| Formula | Case | Theory | Remark | Result |
|---|---|---|---|---|
| interstitial O near the interface of amorphous HfO2 on amorphous Al2O3 | 3.2 Å into the amorphous HfO2 from interface 2, bonded to 1 Al + 1 Hf + 1 O at charge +2, bonded to 1 Al + 2 Hf at charge -2 | HISS | one site in one model; the same calculation in HSE06 missed its lab check | transition level above valence band of amorphous HfO2 (+1/0) 1.71 eV |
| interstitial-type O defect near the boundary of non-crystalline HfO2 on non-crystalline InGa3Zn2O8 | 2.5 Å into the amorphous HfO2 from interface 1, bonded to 2 Hf + 1 O at charge +2, bonded to 3 Hf + 1 Zn at charge -2 | HSE06 | one site in one model; a metastable level; the defect moves or rebonds away from this site; this method missed its lab check | transition level above valence band of amorphous HfO2 (0/-1) 2.29 eV; transition level below conduction band of amorphous HfO2 (0/-1) 3.27 eV |